atomic Cl adsorbed on amorphous Si3N4 with 4.3 F and 4.3 NH per nm², areal density of adsorbates: 0.86 nm⁻²; r2SCAN+rVV10 (remark: one small patch, and a learned potential made the glass; the surface is metastable, as it has a lower form; a bond of the surface opens); deformation energy of the surface: 3.25 eV; interaction energy of the deformed adsorbate and surface: -5.50 eV; nonlocal dispersion term of the adsorption energy: -0.07 eV; zero-point energy change on adsorption: 0.04 eV; highest harmonic wavenumber of the adsorbate: 611 cm-1
EtI adsorbed on bare W(110), molecularly adsorbed at 0.88 per nm²; r2SCAN+rVV10 (remark: at best metastable, as a reacted form is lower in r2SCAN+rVV10); deformation energy of the surface: 0.08 eV; deformation energy of the adsorbate: 0.05 eV; interaction energy of the deformed adsorbate and surface: -1.68 eV; nonlocal dispersion term of the adsorption energy: -0.46 eV
adsorbed HF on a fluorinated monoclinic ZrO2 (-111) surface carrying 18.0 F atoms per nm², molecularly adsorbed at 0.75 per nm²; r2SCAN+rVV10 (remark: the surface is metastable, as it has a lower form); deformation energy of the surface: 0.45 eV; deformation energy of the adsorbate: 0.13 eV; interaction energy of the deformed adsorbate and surface: -1.36 eV; nonlocal dispersion term of the adsorption energy: -0.14 eV; zero-point energy change on adsorption: 0.08 eV; highest harmonic wavenumber of the adsorbate: 2690 cm-1
Hf(OEt)4 adsorbed on amorphous SiO2 with 2.1 OSiMe3 and 2.1 OH per nm², molecularly adsorbed at 0.69 per nm²; r2SCAN+rVV10 (remark: one small patch, and a learned potential made the glass; the surface is metastable, as it has a lower form); deformation energy of the surface: 0.27 eV; deformation energy of the adsorbate: 0.48 eV; interaction energy of the deformed adsorbate and surface: -2.10 eV; nonlocal dispersion term of the adsorption energy: -1.02 eV
CF4 on the clean rutile TiO2(110) surface, molecularly adsorbed at 0.87 per nm²; r2SCAN+rVV10; deformation energy of the surface: 0.02 eV; deformation energy of the adsorbate: 0.02 eV; interaction energy of the deformed adsorbate and surface: -0.47 eV; nonlocal dispersion term of the adsorption energy: -0.24 eV; zero-point energy change on adsorption: 0.02 eV; highest harmonic wavenumber of the adsorbate: 1291 cm-1
C2H4 adsorbed on bare RuAl(110), coverage 1.00 per nm², intact; r2SCAN+rVV10; deformation energy of the surface: 0.14 eV; deformation energy of the adsorbate: 1.22 eV; interaction energy of the deformed adsorbate and surface: -2.92 eV; nonlocal dispersion term of the adsorption energy: -0.26 eV; zero-point energy change on adsorption: 0.02 eV; highest harmonic wavenumber of the adsorbate: 3178 cm-1
SOCl2 adsorbed on the Ru(0001)(2×2)-O surface with O in hcp hollows at 1/4 ML, molecularly adsorbed at 0.99 per nm²; r2SCAN+rVV10 (remark: at best metastable, as a reacted form is lower in r2SCAN+rVV10); deformation energy of the surface: 0.03 eV; deformation energy of the adsorbate: 0.10 eV; interaction energy of the deformed adsorbate and surface: -1.07 eV; nonlocal dispersion term of the adsorption energy: -0.41 eV; zero-point energy change on adsorption: 0.01 eV; highest harmonic wavenumber of the adsorbate: 1047 cm-1
Hf(NEtMe)4 adsorbed on bare TiN(100), molecularly adsorbed at 0.56 per nm²; r2SCAN+rVV10; deformation energy of the surface: 0.63 eV; deformation energy of the adsorbate: 2.18 eV; interaction energy of the deformed adsorbate and surface: -5.61 eV; nonlocal dispersion term of the adsorption energy: -1.46 eV
tBuOH adsorbed on bare NiSi(010), in the setting Pnma, whose b is the shortest axis, coverage 0.89 per nm², intact; r2SCAN+rVV10 (remark: the thin slab distorts; the surface is metastable, as it has a lower form); deformation energy of the surface: 0.06 eV; deformation energy of the adsorbate: 0.18 eV; interaction energy of the deformed adsorbate and surface: -1.57 eV; nonlocal dispersion term of the adsorption energy: -0.40 eV
SiMe4 adsorbed on hydroxylated monoclinic HfO2(-111), with 2.3 terminal OH, 2.3 bridging OH and 2.3 H2O per nm², coverage 0.76 per nm², intact; r2SCAN+rVV10; deformation energy of the surface: 0.05 eV; deformation energy of the adsorbate: 0.03 eV; interaction energy of the deformed adsorbate and surface: -0.63 eV; nonlocal dispersion term of the adsorption energy: -0.36 eV
PhSH adsorbed on bare Cu(111), molecularly adsorbed at 1.14 per nm²; r2SCAN+rVV10; deformation energy of the surface: 0.05 eV; deformation energy of the adsorbate: 0.02 eV; interaction energy of the deformed adsorbate and surface: -1.23 eV; nonlocal dispersion term of the adsorption energy: -0.61 eV
N2H4(ads) on bare β-phase Ga2O3(010), molecularly adsorbed at 0.73 per nm²; r2SCAN+rVV10 (remark: the surface is metastable, as it has a lower form); deformation energy of the surface: 0.46 eV; deformation energy of the adsorbate: 0.05 eV; interaction energy of the deformed adsorbate and surface: -3.77 eV; nonlocal dispersion term of the adsorption energy: -0.24 eV; zero-point energy change on adsorption: 0.14 eV; highest harmonic wavenumber of the adsorbate: 3499 cm-1
BCl3 adsorbed on bare Cu2O(111), coverage 0.81 per nm², intact; r2SCAN+rVV10 (remark: the surface is metastable, as it has a lower form); deformation energy of the surface: 1.23 eV; deformation energy of the adsorbate: 2.25 eV; interaction energy of the deformed adsorbate and surface: -6.10 eV; nonlocal dispersion term of the adsorption energy: -0.36 eV; zero-point energy change on adsorption: 0.03 eV; highest harmonic wavenumber of the adsorbate: 1060 cm-1
HfF4 bound to hydroxylated α-Al2O3(0001), areal density of bridging OH 15.3/nm², molecularly adsorbed at 0.73 per nm²; r2SCAN+rVV10; deformation energy of the surface: 1.07 eV; deformation energy of the adsorbate: 1.68 eV; interaction energy of the deformed adsorbate and surface: -5.25 eV; nonlocal dispersion term of the adsorption energy: -0.38 eV; zero-point energy change on adsorption: 0.04 eV; highest harmonic wavenumber of the adsorbate: 645 cm-1
atomic H adsorbed on bare θ-TaN(0001), ending in Ta, areal density of adsorbates: 1.12 nm⁻²; r2SCAN+rVV10 (remark: the surface is metastable, as it has a lower form); deformation energy of the surface: 0.01 eV; interaction energy of the deformed adsorbate and surface: -3.81 eV; nonlocal dispersion term of the adsorption energy: -0.04 eV; zero-point energy change on adsorption: 0.21 eV; highest harmonic wavenumber of the adsorbate: 1148 cm-1
AlEt3 adsorbed on bare NiAl(110), molecularly adsorbed at 1.08 per nm²; r2SCAN+rVV10; deformation energy of the surface: 0.21 eV; deformation energy of the adsorbate: 1.61 eV; interaction energy of the deformed adsorbate and surface: -3.16 eV; nonlocal dispersion term of the adsorption energy: -0.60 eV